Computed values

Crystal	Space group	System	Functional	Remark	Result	experiment
BaSc2Ta2N5	R-3m, rhombohedral	-	r2SCAN+rVV10	-	density 9.03 g/cm³; energy above competing phases 180 meV/atom; cohesive energy 6.73 eV/atom; states at Fermi level 0.20 per eV per atom	-
Hf5As4	I4/m, tetragonal	(100) face	r2SCAN meta-GGA	-	surface energy 0.94 J/m²	-
Ac4AsP3	Pm-3m, cubic	-	r2SCAN+rVV10	-	density 7.07 g/cm³; energy above competing phases 4 meV/atom; cohesive energy 5.38 eV/atom	-
SrMgNi4	F-43m, cubic	-	r2SCAN meta-GGA	-	volume 14.8 Å³ per atom	-
Sr2Dy2Cu4Mg2S9	C2/m, monoclinic	(10-1) face	r2SCAN meta-GGA	-	surface energy 0.66 J/m²	-
CsFe6Co14Ga10	P-4m2, tetragonal	-	r2SCAN meta-GGA	the magnetic order is undecided	net magnetic moment 1.11 μB per atom	-
In2P2Se3S5	Cm, monoclinic	-	HSE06+D3	-	net magnetic moment 0.00 μB per atom	-
MoGaAl	Cmcm, orthorhombic	-	r2SCAN meta-GGA	-	net magnetic moment 0.00 μB per atom	-
La3TaSe3S4	P63, hexagonal	-	r2SCAN meta-GGA	-	volume 26.8 Å³ per atom	-
TaPd2	Immm, orthorhombic	-	DFT-LDA	-	density 14.63 g/cm³; energy above competing phases -25 meV/atom; states at Fermi level 0.57 per eV per atom	-
Ho3Ga5	Cmcm	(010) surface	r2SCAN meta-GGA	-	work function 4.15 eV	-
PbSe	Cmcm	-	optB86b-vdW	-	formation energy -0.52 eV per atom	PbSe (clausthalite, Fm-3m): formation enthalpy -100 kJ/mol (298.15 K)
Zn2Ga7As9	Imm2, orthorhombic	-	r2SCAN meta-GGA	-	bulk modulus 70 GPa	-
TaMoB2	Amm2	neutral B vacancy	r2SCAN meta-GGA	-	energy of a vacancy of the most electronegative element 1.44 eV; change of the net moment by a vacancy 0.00 μB	-
Sr32Ge8N31Cl	P1, triclinic	-	r2SCANh	-	formation energy -0.75 eV per atom	-
LiAgIn2Se4	P2/m, monoclinic	-	HSE06 hybrid DFT	-	computed band gap 0.33 eV	-
Zr2IrAl3	R-3m, rhombohedral	(01-12) face	r2SCAN meta-GGA	-	surface energy 2.07 J/m²	-
BaCuScSe3	Cmcm, orthorhombic	(011) face	r2SCAN meta-GGA	-	surface energy 0.48 J/m²	-
Mo2GeC	P63/mmc, hexagonal	(20-23) face	r2SCAN meta-GGA	-	surface energy 1.68 J/m²	-
Ni2SbTe	P-3m1, trigonal	-	r2SCAN meta-GGA	-	density 8.03 g/cm³; energy above competing phases 85 meV/atom; cohesive energy 3.68 eV/atom; states at Fermi level 0.56 per eV per atom	-
Ba4Pu2HfO10	P21/c, monoclinic	(100) face, slab: large	the study of adsorption in HSE06 (starting from r2SCAN+rVV10's structures)	-	adsorption energy of CO by HSE06 -0.73 eV	-
DySbO3	Pnma, orthorhombic	-	derived from HSE06, and from the study of self-trapping (r2SCAN, with the carrier's self-interaction removed), with any spin-orbit correction	4f levels left out	computed band gap, with any spin-orbit shift, less the depth of the self-trapped hole's level 2.39 eV	-
magnesium germanium phosphide	I-42d, tetragonal	-	HSE06 hybrid DFT	-	computed band gap 2.11 eV	MgGeP2 (sphalerite, F-43m): band gap 2.0 eV
CuSc2Hf2N5	R-3m, rhombohedral	-	r2SCAN meta-GGA	-	volume 12.3 Å³ per atom	-
CuMg23W7ReO48	P1	-	r2SCANh	-	net magnetic moment 0.00 μB per atom	-
ScV2C2	R-3m, rhombohedral	(20-25) face	r2SCAN meta-GGA	-	work function 3.52 eV	-
Hf9C4N6	P-1, triclinic	temperature: 1600	PET-MAD, by classical dynamics	-	mean linear thermal expansion from 300 K to 1600 K in dynamics under a universal potential 8.5 10⁻⁶/K	-
copper(II) chromate	P-1, triclinic	-	r2SCAN+U+rVV10	-	density 4.35 g/cm³	-
ZrSn3O8	Pmmm	-	r2SCAN meta-GGA	-	computed band gap 2.10 eV	-
Ta8N13	Pm, monoclinic	-	r2SCAN meta-GGA	-	formation energy -1.25 eV per atom	-
TlBiMoO5	P-1, triclinic	-	r2SCAN meta-GGA	-	bulk modulus 19 GPa	-
BaSr2Mn2O6(SeO3)	P21, monoclinic	-	r2SCAN meta-GGA	-	computed band gap 2.74 eV	-